| compound | symmetry | case | functional | remark | result | measured |
|---|---|---|---|---|---|---|
| HfZrTiN3 | Imm2 | - | DFT-PBE | - | density of states within about 0.2 eV of the Fermi energy 0.372 states/eV per atom | - |
| TiNbCN | P3m1 | (11-20) surface, 5.9 Å film | vdW-DF-cx | - | density of states within about 0.2 eV of the Fermi energy 0.509 states/eV per atom | - |
| CrSi2-type TaGe2 | - | (0001)-oriented surface, 17.9 Å slab | SevenNet-l3i5 (machine-learned potential) | - | surface energy 1.3 J/m2 | - |
| LiF | Fm-3m | O-on-F substitution, substituted fraction x = 1/16 | DFT-PBE | - | total magnetization of the cell 1 μ_B; largest local magnetic moment (spin contribution) 0.793 μ_B | - |
| dhcp Al | - | (0001)-oriented surface, 11.8 Å slab | DFT-r2SCAN | - | density of states within about 0.2 eV of the Fermi energy 0.450 states/eV per atom | - |
| AlCu | - | (001) film, about 13 Å thick (on the ordered crystal's own axes), with Ag for the outermost Cu | DFT (LDA) | - | density of states within about 0.2 eV of the Fermi energy 0.306 states/eV per atom | - |
| Cd6ZnS7 | R3 | neutral vacancy on the S sublattice (site 3 of 3), 28-site supercell, all Δμ = 0 relative to the elemental phases | PET-OMat-S (machine-learned potential) | - | E_form 2.7 eV | - |
| ordered In0.4Ga0.6As0.6Sb0.4 | Cm | neutral Sb-on-In antisite (next to 1 As and 3 Sb), 30 atoms/cell | DFT-HSE06 | - | calculated energy separation between the highest filled and lowest empty states 0.000 eV | - |
| Cd3InGaGeO8 | Cm | - | MACE-MPA-0 (machine-learned potential) | - | heat of formation -1.5 eV per atom | - |
| Hf2TiSe4Te2 | P3m1 | Br-on-Te substitution (next to 3 Hf), 25% Br substitution | DFT-PBE | doubtful | density of states within about 0.4 eV of the Fermi energy 0.297 states/eV per atom | - |
| PbGeSSe | Pmn21 | (100) surface, 8.0 Å film | DFT (LDA) | - | ionization energy 4.9 eV | - |
| CuIn2O4 | Fd-3m | neutral In interstitial, 28-atom cell, from the pure elements | MACE-MPA-0 (machine-learned potential) | - | E_form -0.9 eV | - |
| alpha-Bi | - | - | DFT-PBE | - | lattice parameter along the a axis 4.582 Å; unit-cell edge length c 12.16 Å; mass per unit volume 9.412 g/cm³; mean nearest-neighbor separation 3.107 Å; shortest interatomic distance 3.107 Å | a = 4.546, c = 11.862 Å (hexagonal axes, 298 K, asymmetric X-ray film method), density 9747 kg/m³ (293 K) |
| Pd | - | (10-10)-oriented film, thickness ≈ 9 Å, Co substituted for the outermost Pd | DFT-PBEsol | - | calculated E_gap 0.0 eV | - |
| SnC3Si8 | Cm | - | DFT-PBEsol | - | cell volume per atom 15 Å^3/atom | - |
| TaMoS2Se2 | P3m1 | Nb-on-Ta substitution, substituted fraction x = 1/4 | DFT (LDA) | doubtful: it includes the strain energy of another functional's geometry | substitutional energy -0.2 eV | - |